DFT results

Compound	Symmetry	Case	Method	Remark	Result
CsNaPH	P3m1	Ca_Na, 1 in every 9 substituted	DFT (LDA)	doubtful: the moment doesn't fit the electron count, so bands are partly filled on this k-mesh	net spin moment of the cell 0.527 μB; largest spin moment on one atom 0.031 μB
V2AgO6	P-1	Va_O^{0} (site 3 of 3), supercell of 36 atoms	DFT (PBEsol)	doubtful: the moment doesn't fit the electron count, so bands are partly filled on this k-mesh	net spin moment of the cell 0.549 μB; largest spin moment on one atom 0.311 μB
BaB2VO6	R-3	Hg_B, 1 in every 8 substituted	DFT (r2SCAN)	-	net spin moment of the cell 3 μB; largest spin moment on one atom 0.907 μB
Nb2WReSe8	Pmm2	Ta substituting for Re, 1 in 4	DFT (r2SCAN)	doubtful	net spin moment of the cell 6.467 μB
Ba2BiTaO6	R-3	C substituting for O, 1 in 18	EV93	-	net spin moment of the cell 2.004 μB; largest spin moment on one atom 0.747 μB
YScIn2N4	P2/m	v_In^{0} (site 1 of 2), supercell of 32 atoms	DFT (LDA)	doubtful: the moment doesn't fit the electron count, so bands are partly filled on this k-mesh	net spin moment of the cell 1.586 μB; largest spin moment on one atom 0.159 μB
antifluorite Mg2Ge	Fm-3m	Re_Mg, 1 in every 16 substituted	DFT (LDA)	doubtful	net spin moment of the cell 0.478 μB; largest spin moment on one atom 0.260 μB
KMnCl3	I4/mcm	O_Cl (2-fold site), 1 in every 24 substituted	mBEEF	-	net spin moment of the cell 1 μB; largest spin moment on one atom 4.537 μB